[r²SCAN+rVV10 with HSE06 band edges] P-3m1 Ta2C(0001) on P63mc AlN(0001)A, fit 2 (remark: this method failed a lab check: a barrier's change between two metals on one substrate): electron barrier = 2.39 eV, hole barrier = 3.25 eV
[r²SCAN+rVV10 with HSE06 band edges] cubic GaAs(111)B/trigonal La2O2Se(0001) interface: valence offset (film less substrate) = 0.852 eV, conduction offset (film less substrate) = -1.10 eV
[r²SCAN+rVV10] cubic RuAl(100)/tetragonal Cu2CdGeSe4(001) junction (remark: this method failed a lab check: work of separation): work of separation = 3.38 J/m²
[r²SCAN+rVV10 with HSE06 band edges] monoclinic HfSe3(001)/trigonal Si3N4(10-10) interface: valence offset (film less substrate) = 0.527 eV, conduction offset (film less substrate) = -4.79 eV
[r²SCAN+rVV10] tetragonal Nb5Se4(110)/monoclinic ZrS3(001) junction: shortest distance across = 2.50 Å, interface dipole = -1.19 eV
[r²SCAN+rVV10 with HSE06 band edges] Cm ScAl3N4(010) [wurtzite (11-20)] on Fd-3m CoCr2O4(111): valence offset (film less substrate) = -0.431 eV, conduction offset (film less substrate) = 0.756 eV
[r²SCAN+rVV10] P-62m TaN(10-10) on Fddd Ag2SeO4(001) (remark: this method failed a lab check: work of separation): work of separation = 4.42 J/m²
[r²SCAN with HSE06 band edges] C49-TiSi2/Si(110) (remark: this method failed a lab check: a barrier's change on adding atoms): electron barrier = 0.428 eV, hole barrier = 0.691 eV
[HSE06 with spin–orbit coupling] GaAs/Al0.25Ga0.75As0.75Sb0.25 on GaAs(001): electron barrier from the first layer into the second = 0.237 eV, hole barrier from the first layer into the second = -0.276 eV, calculated first layer's gap = 1.30 eV, calculated second layer's gap = 1.27 eV
[r²SCAN with HSE06 band edges] ZrSi2/SiGe(110): electron barrier = 0.653 eV, hole barrier = 0.382 eV
[r²SCAN+rVV10] trigonal SrMg2N2(0001)/PuBr3-type DyCl3(001) junction, fit 2: work of separation = 0.241 J/m², shortest distance across = 2.75 Å, interface dipole = -0.718 eV
[r²SCAN+rVV10] monolayer MoS2 on NbC(100): unrelaxed work of separation = 0.739 J/m², spacing = 2.95 Å, work function of the contact = 3.70 eV, change of vacuum level on adding the sheet = 0.721 eV